Computed values

Crystal, System, Functional, Remark, Result
amorphous InGaZnO4 of low density (4.75 g/cm³), "O atom (bonded to 1 In and 2 Zn at 1.88 to 1.99 Å), defect-free, quenched sample 4", r²SCAN with semicore states, such values missed their lab check; a learned potential made the glass, electric quadrupole coupling constant C_Q of the O-17 nucleus 5.53 MHz
amorphous Ga2O3, "O atom (bonded to 3 Ga; 2.80 Å from the defect) at an O vacancy (charge 0; the missing O was bonded to 3 Ga; nearest metals Ga at 1.5 Å, Ga at 1.7 Å, Ga at 2.2 Å, Ga at 3.3 Å and Ga at 3.5 Å)", HSE06 on r²SCAN geometries, such values missed their lab check; a learned potential made the glass, electric quadrupole coupling constant C_Q of the O-17 nucleus 5.84 MHz
amorphous 3:1:1 indium-gallium-zinc oxide, "O atom (bonded to 3 In at 2.02 to 2.09 Å), defect-free, melt-quenched sample 4", r²SCAN with semicore states, such values missed their lab check; a learned potential made the glass, electric quadrupole coupling constant C_Q of the O-17 nucleus 4.07 MHz
amorphous 3:1:2 indium-gallium-zinc oxide, "O atom (of a hydroxyl; neighbours Ga at 1.84 Å (which has 4 O), In at 2.21 Å (6 O); H at 0.966 Å; 0.97 Å from the defect) at interstitial H (charge -1; as a hydroxyl; nearest metals Ga at 2.3 Å, In at 2.7 Å, In at 2.7 Å, Zn at 3.1 Å and In at 3.2 Å)", r2SCAN, "such values missed their lab check; a learned potential made the glass; metals trap two of the electrons, and in HSE06 such forms are almost never as stable as charge +1; includes a lasting rearrangement of the glass; the sign means little, as η is near 1", electric quadrupole coupling constant C_Q of the O-17 nucleus 6.65 MHz; EFG asymmetry parameter η 0.85
amorphous 5:1:3 indium-gallium-zinc oxide, "O atom (bonded to 1 In, 1 Ga and 2 Zn at 1.86 to 2.35 Å) (the higher in coupling of 2 such), defect-free, melt-quenched sample 1", LAK on r²SCAN geometries, such values missed their lab check; a learned potential made the glass, electric quadrupole coupling constant C_Q of the O-17 nucleus 1.83 MHz
amorphous 1:4:1 indium-gallium-zinc oxide, "O atom (bonded to 1 In and 2 Ga at 1.82 to 2.08 Å), defect-free, melt-quenched sample 1", r²SCAN with semicore states, such values missed their lab check; a learned potential made the glass, electric quadrupole coupling constant C_Q of the O-17 nucleus 5.30 MHz
amorphous indium-gallium oxide (3:1 In:Ga), "O atom (bonded to 2 In and 1 Ga at 1.81 to 2.07 Å), defect-free, melt-quenched sample 3", LAK on r²SCAN geometries, such values missed their lab check; a learned potential made the glass, electric quadrupole coupling constant C_Q of the O-17 nucleus 5.83 MHz
amorphous In2O3, "O atom (bonded to 4 In; 2.17 Å from the defect) at an O vacancy holding two H (charge +2; as one H on metal and a hydroxyl; the missing O was bonded to 4 In; nearest metals In at 2.0 Å, In at 2.3 Å, In at 2.4 Å, In at 3.0 Å and In at 3.7 Å)", HSE06 on r²SCAN geometries, such values missed their lab check; a learned potential made the glass, electric quadrupole coupling constant C_Q of the O-17 nucleus -2.62 MHz
amorphous In-Ga-Zn oxide (In:Ga:Zn = 2:1:1), "O atom (bonded to 3 In and 1 Ga at 1.85 to 2.36 Å), defect-free, quenched sample 3", LAK on r²SCAN geometries, such values missed their lab check; a learned potential made the glass, electric quadrupole coupling constant C_Q of the O-17 nucleus -2.38 MHz
amorphous In-Ga-Zn oxide (In:Ga:Zn = 1:3:2), "O atom (bonded to 2 Ga and 1 Zn at 1.83 to 1.94 Å), defect-free, quenched sample 7", HSE06 on r²SCAN geometries, such values missed their lab check; a learned potential made the glass, electric quadrupole coupling constant C_Q of the O-17 nucleus 5.90 MHz
amorphous In-Ga-Zn oxide (In:Ga:Zn = 10:1:1), "O atom (bonded to 3 In and 1 Ga at 2.04 to 2.30 Å), defect-free, quenched sample 3", HSE06 on r²SCAN geometries, such values missed their lab check; a learned potential made the glass, electric quadrupole coupling constant C_Q of the O-17 nucleus 0.57 MHz
amorphous In-Ga-Zn oxide (In:Ga:Zn = 2:2:1), "O atom (bonded to 2 In, 1 Ga and 1 Zn at 1.82 to 2.37 Å), defect-free, quenched sample 2", LAK on r²SCAN geometries, such values missed their lab check; a learned potential made the glass, electric quadrupole coupling constant C_Q of the O-17 nucleus 2.59 MHz
amorphous gallium-zinc oxide (5:1 Ga:Zn), "O atom (bonded to 3 Ga at 1.83 to 1.92 Å), defect-free, melt-quenched sample 2", LAK on r²SCAN geometries, such values missed their lab check; a learned potential made the glass, electric quadrupole coupling constant C_Q of the O-17 nucleus 5.69 MHz
amorphous gallium-zinc oxide (2:1 Ga:Zn), "O atom (bonded to 2 Ga and 2 Zn; 2.68 Å from the defect) at interstitial H (charge -1; as a hydroxyl; nearest metals Zn at 2.4 Å, Zn at 2.5 Å, Zn at 2.6 Å, Zn at 2.8 Å and Ga at 2.8 Å)", HSE06 on r²SCAN geometries, "such values missed their lab check; a learned potential made the glass; metals trap two of the electrons, and in HSE06 such forms are almost never as stable as charge +1; includes a lasting rearrangement of the glass", electric quadrupole coupling constant C_Q of the O-17 nucleus -3.86 MHz
amorphous 2:1:3 indium-gallium-zinc oxide, "O atom (bonded to 1 In, 2 Ga and 1 Zn at 1.96 to 2.28 Å), defect-free, melt-quenched sample 1", HSE06 on r²SCAN geometries, such values missed their lab check; a learned potential made the glass, electric quadrupole coupling constant C_Q of the O-17 nucleus 2.13 MHz